ZrVSi [P4/nmm] | DFT-r2SCAN | shear modulus G: 78.1 GPa | E: 201 GPa | lateral contraction ratio ν: 0.28 | density ρ: 5.78 g cm⁻³ | hydrostatic bulk modulus: 155 GPa | universal anisotropy factor A_U: 4.6